First-principles data

* GaAlSb2 [P3m1]: GW (G₀W₀@PBE) theoretical smallest valence-to-conduction band gap at the same k-point 0.933 eV
* orthorhombic Ga₃PAsSb [Imm2, No. 44]: hybrid DFT (HSE06) theoretical smallest valence-to-conduction band gap at the same k-point 1.072 eV
* beta-Si3N4 [P63/m], -0.75% biaxial strain in the (10-10) plane: GFN1-xTB (tight binding) theoretical smallest valence-to-conduction band gap at the same k-point 5.177 eV; vs observed: unstrained Si3N4 (c (cubic), Fd-3m): band gap = 4.8 eV
* rhombohedral ZrSc₂PbO₆ [R32, No. 155]: DFT (PBE) theoretical smallest valence-to-conduction band gap at the same k-point 2.419 eV